First-principles data

Compound & System & Functional & Remark & log K for binding at 25 °C \\
\hline
aqueous-phase complex formation equilibrium [Co(H$_2$O)$_6$]³⁺ + C$_3$H$_3$N$_2$⁻ ⇄ [Co(C$_3$H$_4$N$_2$)(OH)(H$_2$O)$_4$]²⁺ + H$_2$O & ligand, in any protonation state: imidazole & ωB97M-V/SMD//B3LYP-D4 with 12 explicit outer waters plus a DLPNO-CCSD(T) correction found without them & the same calculation in ωB97M-V/SMD missed its lab check; the method's mean absolute error on like measurements is 2.3 log units & 25.4 \\
reaction of the [Ce(C$_3$H$_2$O$_4$)(H$_2$O)$_8$]⁺ cation with the C$_3$H$_2$O$_4$²⁻ dianion in water to produce [Ce(C$_3$H$_2$O$_4$)$_2$(H$_2$O)$_4$]⁻ plus 4 H$_2$O & ligand, in any protonation state: malonate & PBE0-D3(BJ)/SMD//B3LYP-D4 with 12 explicit outer waters & the same calculation in ωB97M-V/SMD missed its lab check; the method's mean absolute error on like measurements is 3.3 log units & 7.7 \\
the aqueous equilibrium [Ca(H2O)9]²⁺ + SO4²⁻ ⇌ [Ca(SO4)(H2O)7] + 2 H2O & ligand, in any protonation state: sulfate & r2SCAN-D4/SMD//B3LYP-D4 with no outer waters & the same calculation in ωB97M-V/SMD missed its lab check; the method's mean absolute error on like measurements is 10.1 log units & 10.7 \\
the aqueous equilibrium [VO(H2O)5]²⁺ + C2H3O2⁻ ⇌ [VO(C2H3O2)(H2O)4]⁺ + H2O & ligand, in any protonation state: acetate & LC-ωPBE-D3(BJ)/SMD//B3LYP-D4 with no outer waters & the same calculation in ωB97M-V/SMD missed its lab check; the method's mean absolute error on like measurements is 10.4 log units & 12.3 \\
displacement of 2 H$_2$O from [Zn(H$_2$O)$_6$]²⁺(aq) by C$_7$H$_3$NO$_4$²⁻(aq) to form [Zn(C$_7$H$_3$NO$_4$)(H$_2$O)$_4$](aq) & ligand, in any protonation state: dipicolinate & LC-ωPBE-D3(BJ)/SMD//B3LYP-D4 with no outer waters & the same calculation in ωB97M-V/SMD missed its lab check; the method's mean absolute error on like measurements is 10.4 log units & 16.0 \\
the aqueous equilibrium [Ga(H2O)6]³⁺ + C9H6NO⁻ ⇌ [Ga(C9H6NO)(H2O)4]²⁺ + 2 H2O & ligand, in any protonation state: 8-hydroxyquinolinate & r2SCAN-D4/SMD//B3LYP-D4 with 12 explicit outer waters & the same calculation in ωB97M-V/SMD missed its lab check; the method's mean absolute error on like measurements is 2.9 log units & 13.2 \\
the aqueous equilibrium [La(C2H3O2)(H2O)8]²⁺ + C2H3O2⁻ ⇌ [La(C2H3O2)2(H2O)5]⁺ + 3 H2O & ligand, in any protonation state: acetate & r2SCAN-D4/SMD//B3LYP-D4 with no outer waters & the same calculation in ωB97M-V/SMD missed its lab check; the method's mean absolute error on like measurements is 10.1 log units & 6.3 \\
displacement of 2 H$_2$O from aqueous [Mn(H$_2$O)$_6$]³⁺ by one C$_5$H$_7$O$_2$⁻ anion to form [Mn(C$_5$H$_7$O$_2$)(H$_2$O)$_4$]²⁺ & ligand, in any protonation state: acetylacetonate & r2SCAN-D4/SMD//B3LYP-D4 with 12 explicit outer waters & the same calculation in ωB97M-V/SMD missed its lab check; the method's mean absolute error on like measurements is 2.9 log units & 17.9 \\
displacement of 3 H$_2$O from aqueous [Sn(SO$_4$)(H$_2$O)$_3$] by SO$_4$²⁻ to form [Sn(SO$_4$)$_2$]²⁻ & ligand, in any protonation state: sulfate & LC-ωPBE-D3(BJ)/SMD//B3LYP-D4 with no outer waters & the same calculation in ωB97M-V/SMD missed its lab check; the method's mean absolute error on like measurements is 10.4 log units & 10.1 \\
Pb(H$_3$SiO$_4$)(H$_2$O)$_3$+ + H$_3$SiO$_4$- = Pb(H$_3$SiO$_4$)$_2$(H$_2$O)$_2$ + H$_2$O (aqueous) & ligand, in any protonation state: silicate & ωB97M-V/SMD//B3LYP-D4 with 12 explicit outer waters plus a DLPNO-CCSD(T) correction found without them & the same calculation in ωB97M-V/SMD missed its lab check; the method's mean absolute error on like measurements is 2.3 log units & 5.4 \\
the aqueous equilibrium [Rh(H2O)6]³⁺ + C3H2O4²⁻ ⇌ [Rh(C3H2O4)(H2O)4]⁺ + 2 H2O & ligand, in any protonation state: malonate & r2SCAN-D4/SMD//B3LYP-D4 with no outer waters & the same calculation in ωB97M-V/SMD missed its lab check; the method's mean absolute error on like measurements is 10.1 log units & 30.8 \\
the aqueous equilibrium [Ni(C2H8N2)2(H2O)2]²⁺ + C2H8N2 ⇌ [Ni(C2H8N2)3]²⁺ + 2 H2O & ligand, in any protonation state: ethylenediamine & ωB97M-V/C-PCM//B3LYP-D4 with no outer waters & the same calculation in ωB97M-V/SMD missed its lab check & 11.0 \\